DFT results

[PET-MAD-S 1.6 (machine-learned potential)] (10-10)-oriented Sc2VN3 surface in P-3m1, 10.7 Å thick: surface energy = 2.67 J m⁻²
[PBE] (001)-oriented Cu2NiSn surface in Cmcm, 6.5 Å thick: surface energy = 1.01 J m⁻²
[PBEsol] (100)-oriented Sc2O3 surface in C2/m, 16.9 Å thick: surface energy = 1.05 J m⁻²
[r2SCAN] (11-20)-oriented Nb2WCN2 surface in P3m1, 4.4 Å thick (remark: doubtful: it includes the strain energy of another functional's geometry): surface energy = 3.34 J m⁻²
[PBE] WHfO4 in Pmmm, (010) surface, 10.3 Å film (remark: doubtful: it includes the strain energy of another functional's geometry): surface energy = 1.07 J m⁻²
[PBEsol] HfNi2Si2 in I4/mmm, (100) surface, 7.5 Å film (remark: doubtful: it includes the strain energy of another functional's geometry): surface energy = 2.52 J m⁻²
[LDA] (11-20)-oriented InAlN2 surface in R-3m, 6.2 Å thick (remark: doubtful: it includes the strain energy of another functional's geometry): surface energy = 1.93 J m⁻²
[EAM (force field)] (010)-oriented AgAl3 surface in R-3m, 8.7 Å thick: surface energy = 1.08 J m⁻²
[LDA] CaCd2C3N6 in C2/m, (010) surface, 16.0 Å film (remark: doubtful: it includes the strain energy of another functional's geometry): surface energy = 0.68 J m⁻²
[PBE] ScNbCo2Sb2 in R3m, (11-20) surface, 6.3 Å film: surface energy = 1.78 J m⁻²
[LDA] (11-20)-oriented 2H delafossite AgCoO2 surface, 7.1 Å thick (remark: doubtful: it includes the strain energy of another functional's geometry): surface energy = 1.89 J m⁻²
[PET-MAD-S 1.6 (machine-learned potential)] (10-10)-oriented wurtzite AlN surface in P63mc, 5.4 Å thick: surface energy = 2.21 J m⁻²